DFT results

Calculations on V$_{\mathrm{Si}}$–Mg$_{\mathrm{Si}}$ in 4H-silicon carbide (4H structure, complex on a Si k-site and a second Si k-site, net charge +1, spin state S = 3/2, approximate point group C1) with r2SCAN on HSE06 geometries (remark: a state with opposed spins is lower; the ground state is unsure) yield a sum of C atomic spin populations of 2.82 electrons, a sum of Mg atomic spin populations of 0.05 electrons and a sum of Si atomic spin populations of 0.13 electrons.